Simulation summary

Within r²SCAN, the (10-10) facet of hexagonal Bi3CuZr5 (P6_3/mcm) (outermost layer Bi, subsurface Zr) is found to have a work function Φ of 4.0 eV.

Within r²SCAN, the (100) facet of triclinic Ag3F8Fe (P1) (outermost layer Ag, subsurface 4 F) is found to have a work function Φ of 7.1 eV.

Within r²SCAN, the (10-10) facet of trigonal C2Ga2MnMo3 (P3m1) (outermost layer Ga (out of Mo2Ga), subsurface MoMn (out of MoMnGa) and 2 C) is found to have a work function Φ of 4.3 eV.

The (110) surface of CuAl2-type Ta2Ni (I4/mcm) (ending in 2 Ta over Ta) was studied in r²SCAN, where its work function Φ equals 3.9 eV.

The (100) facet of orthorhombic AuMg4Sr (Pmma) (outermost layer SrMgAu, subsurface Mg) was studied in r²SCAN, where its work function Φ equals 3.1 eV.

The (010) facet of C54-titanium disilicide (outermost layer Si, subsurface Ti) was studied in r²SCAN, where its work function Φ equals 4.7 eV. In the lab, TiSi2 (Fddd) shows a work function of 4 eV (approximate mid-value of reported values).

The (101) facet of tetragonal Fe2Si2Tm (I4/mmm) (outermost layer a half-occupied layer of Tm, subsurface Fe) was studied in r²SCAN, where its work function Φ equals 3.4 eV.

The (101) facet of tetragonal ordered Ge0.75Si0.25 (P-4m2) (outermost layer a half-occupied layer of Ge, subsurface GeSi) was studied in r²SCAN, where its work function Φ equals 4.8 eV.

The (110) facet of beta1-AlCu3 (outermost layer AlCu3, subsurface AlCu3) was studied in r²SCAN, where its work function Φ equals 4.8 eV.

Within r²SCAN, the (100) surface of TaNb11 (Immm) (ending in TaNb11 over TaNb11) is found to have a work function Φ of 4.6 eV.

The (0001) facet of hexagonal CaIn2 (P6_3/mmc) (outermost layer In, subsurface In) was studied in r²SCAN, where its work function Φ equals 3.7 eV.

The (110) facet of orthorhombic BaIn (Cmcm) (outermost layer Ba, subsurface In, Ba and In) was studied in r²SCAN, where its work function Φ equals 2.4 eV.